DFT results

Q: What does r²SCAN+rVV10 give for the band of the bend of NH bonded to three Ga (the higher in wavenumber of 2 such; 10 modes per cell) on GaN(10-10) with 1 ML OH atop surface Ga and 1 ML H atop surface N (one per site) (1.0 nm² cell)?
A: The harmonic frequency ω of the band's lowest-frequency mode is 974 cm^-1 and the ω_harm (highest mode of the band) is 1063 cm^-1.

Q: What does r²SCAN give for a random wurtzite Ga0.75Al0.25N alloy?
A: The a-axis lattice parameter is 3.164 Å, the lattice constant c is 5.140 Å, the average Al-N bond length, d_avg is 1.896 Å and the average Ga-N bond length, d_avg is 1.947 Å.

Task: estimate the ωB97M-V//r²SCAN+rVV10 result for Si2H6 on the unhydroxylated, clean rutile SnO2(110) slab (coverage 0.78 per nm², intact) (remark: not checked against measurements; depends on the slab's thickness; at best metastable, as a reacted form is lower in r2SCAN+rVV10).
Answer: adsorption energy (negative if bound) -1.01 eV

Q: What does rev-vdW-DF2 give for subsurface interstitial P under the Si-terminated MnP-type RhSi(011) surface (axes b < a < c, 1.3 P atoms/nm², most stable site 2.15 to 4.3 Å deep) (remark: a whole plane shifted sideways, so it may depend on the slab's size; metastable, as a structure with a displaced host atom lies lower)?
A: The greatest distance moved by a host atom is 1.42 Å and the host strain energy E_strain is 3.93 eV.

Q: What does r²SCAN with semicore states give for an O atom (bonded to 4 In and 1 Ga at 2.19 to 2.36 Å) in amorphous In-Ga mixed oxide with a molar In-to-Ga ratio of 1:1 (defect-free, quenched sample 3) (remark: such values missed their lab check; a learned potential made the glass)?
A: The ¹⁷O quadrupole coupling C_Q (eQV_zz/h) is -1.84 MHz.

Task: estimate the HSE06-D3//r²SCAN+rVV10 result for HNiPr2 adsorbed on hydroxylated α-cristobalite SiO2(101) with 4.9 single Si–OH groups per nm² (coverage 0.61 per nm², intact) (remark: the same calculation in r2SCAN+rVV10 missed its lab check).
Answer: adsorption energy (negative if bound) -1.02 eV

Q: What does PBEsol ΔSCF on r²SCAN+rVV10 geometries give for a C atom (bonded to 3 H and Si; one of 3 alike) of intact adsorbed SiMe3Cl on bare (-111) surface of monoclinic HfO2 (coverage 0.76 per nm²) (remark: its lab check passed, but had no case like this; at best metastable, as a reacted form is lower)?
A: The C 1s core-electron binding energy (CEBE) from the adsorbate-free substrate's vacuum level on a scale anchored to one measured line is 290.23 eV.

Q: What does HSE06 give for a complex of a Ti-on-Si substitution and a Si-site vacancy in 4H-SiC (P6_3mc, #186) (4H polytype, charge -3, spin 1/2, on the hexagonal site of Si and the quasi-cubic site of Si, about C1 symmetry, nucleus: C with 3 Si at 1.83 Å, with the most spin)?
A: The smallest-magnitude principal component of the carbon-13 HFC tensor is 64.8 MHz, the ¹³C hyperfine principal value A_2 (intermediate in magnitude) is 64.9 MHz, the ¹³C hyperfine principal value A_zz (largest in magnitude) is 247 MHz and the core-polarization contribution to the ¹³C isotropic hyperfine coupling constant is -69.6 MHz.

Task: estimate the transition-state theory on rev-vdW-DF2//r²SCAN+rVV10 result for bis(ethylcyclopentadienyl)ruthenium adsorbed on a full inhibitor layer of aniline (bound by aniline + OH* → C6H6N* + H2O; 3.6 per nm²) on wurtzite CoO(0001) with 5.7 bridging OH per nm² (a model of cobalt's native oxide) (1.40 nm² cell) (remark: not checked against measurements; this method nearly closes the oxide's gap; with estimated vibrations).
Answer: log10 of the first-order rate constant for molecular desorption in s⁻¹ at 150 °C 12.3

Q: What does PBEsol ΔSCF on r²SCAN+rVV10 geometries give for a surface Si atom (bonded to H, 3 Co and 3 Si; level with the adsorbate-free surface's top heavy atom) beside reacted SiHMe3 (split into C3H9Si (on Co) and H (on Co and Si)) on bare CoSi2(111), ending in a Si-Co-Si trilayer (coverage 0.91 per nm²) (remark: its lab check passed, but had no case like this; other products may be lower)?
A: The Si 2p3/2 core-electron binding energy (CEBE) from E_F on a scale anchored to one measured line is 99.27 eV and the Si 2p3/2 CLS relative to the substrate component is -0.31 eV.

Task: estimate the r²SCAN on r²SCAN+rVV10 geometries result for reacted SiH2Cl2 (split into ClH2Si (on O) and Cl (on Ga)) on amorphous InGaZnO4 with 6.9 OH per nm² (coverage 0.86 per nm²) (remark: one small patch, and a learned potential made the glass; the surface is metastable, as it has a lower form; other products may be lower).
Answer: adsorbate-induced vacuum level shift relative to the adsorbate-free surface 0.48 eV

Task: estimate the LAK + Boltzmann transport with a constant mean free path result for ε-HfH2 (r2SCAN structure) (remark: the same calculation in r2SCAN missed its lab check).
Answer: ordinary low-field Hall coefficient R_H for B ∥ a at 295 K (negative for electrons) -1.85 ×10⁻¹⁰ m³/C, weak-field ordinary Hall constant at 295 K for a c-axis field (positive if hole-like) -8.23 ×10⁻¹⁰ m³/C and ordinary R_H at 295 K (low-field limit, directional average, negative if electron-like) -3.98 ×10⁻¹⁰ m³/C